Calculated properties

formula & symmetry & case & theory & share of Ge p at the bottom of a free layer's empty states [%] & share of S s at the bottom of a free layer's empty states [%] & share of S p at the bottom of a free layer's empty states [%] \\
\hline
orthorhombic germanium monosulfide & Pnma, No. 62 & orbitals: Ge S & r²SCAN+D4 & 78 & 6 & 8 \\